crystal & space group & system & experiment & method & remark & result \\
\hline
1T-titanium(IV) selenide & - & - & - & vdW-DF-C09 & - & average DOS within approximately ±0.2 eV of the Fermi level 0.284 states/eV per atom; mean Fermi velocity ⟨v$_{F}$⟩ 4.021 10⁵ m/s \\
As1 Ca1 Cd1 I1 & Pmm2 & - & - & PBE+SOC & - & m$_{e}$* 0.22 m_e \\
elemental selenium (Se) & Pm$\bar{3}$m & P = 1 GPa & Se (phase not stated) at ambient pressure: density 4800 kg/m³ (at STP) & r2SCAN & - & D$_{calc}$ 5.972 g/cm³; average nearest-neighbour interatomic distance 2.800 Å; minimum distance from Se to any other atom 2.800 Å \\
lutetium orthoniobate (LuNbO$_{4}$) & Cmmm & P = 1.5 GPa & - & PBE & - & V/N 13 Å3/atom \\
PtNi3Ge2Si2 & Pm & -0.5% uniaxial strain along [010] & - & PBEsol & - & average DOS within approximately ±0.4 eV of the Fermi level 0.303 states/eV per atom; E(ε) − E(0) 0.085 meV atom⁻¹; σ$_{uniaxial}$ (tensile > 0) -0.597 GPa \\
As1 In2 P1 & P$\bar{4}$m2 & - & - & PET-OMAD-S (machine-learned potential) & without LO-TO splitting & top zone-centre optical mode 297 cm⁻¹ \\
Ba3 O9 Ti2 Zr1 & Amm2 & ε$_{biax}$ = -1% in the (001) plane & - & PET-OMAD-S (machine-learned potential) & - & V/N 13 Å3/atom \\
SnGeS4 & - & sheet, -2% uniaxial strain in its plane, at right angles to a shortest lattice vector & - & HSEsol & - & computed direct band gap 1.706 eV \\
Ag6 Al1 F12 Ga1 & R$\bar{3}$m & - & - & PBE & - & computed direct band gap 0.817 eV \\
Cd4 S1 Se3 & Cm & - & - & MACE-MPA-0 (machine-learned potential) & - & V/N 29 Å3/atom \\
Mg2ZnCdO4 & P-4m2 & +2% uniaxial strain along [110] & - & PBEsol & - & computed bandgap 1.3 eV \\
IrNiSi & F-43m & - & - & PBEsol & - & frequency of the lowest Γ-point optical mode (negative values denote imaginary frequencies) 196.8 cm⁻¹ \\
CuCo3 & Cmmm & - & - & MACE-MPA-0 (machine-learned potential) & - & frequency of the lowest Γ-point optical mode (negative values denote imaginary frequencies) 89.75 cm⁻¹ \\
As1 Ga5 N4 & R3m & - & - & PET-OMat-S (machine-learned potential) & - & Voigt–Reuss–Hill shear modulus 63.83 GPa; Young's modulus (Voigt–Reuss–Hill average) 163.4 GPa; elastic constant C$_{11}$ 211.3 GPa; elastic constant C$_{12}$ 70.51 GPa; elastic constant C$_{13}$ 76.67 GPa; elastic constant C$_{33}$ 248.5 GPa \\
Hf1 Mo1 N4 Ti2 & P3m1 & P = 4.5 GPa & - & PBEsol & - & V/N 10 Å3/atom \\
Ga1 S1 Se1 Tl1 & P3m1 & - & - & GW (G₀W₀@PBE) & doubtful: the step to a band edge, which was taken from another method's bands, may not hold here & computed direct band gap 0.434 eV \\